DFT results

| Crystal | Case | Theory | Remark | Log10 of the forward rate constant in s⁻¹ (200 °C) | Log10 of the forward rate constant in s⁻¹ (300 °C) | Log10 of the forward rate constant in s⁻¹ (400 °C) | Log10 of the backward rate constant in s⁻¹ (300 °C, per site at unit coverages) |
|---|---|---|---|---|---|---|---|
| the reaction SiHOC(CH3)(CHC(CH3)(O))* → acac* + SiH* on Co/Si-terminated CoSi2(110) | acac: acetylacetonate | harmonic transition-state theory on r2SCAN+rVV10//rev-vdW-DF2 | the same calculation in rev-vdW-DF2 missed its lab check on barriers; the surface itself rearranges; only an estimate, as no saddle converged | 7.0 | 7.9 | 8.6 | 4.7 |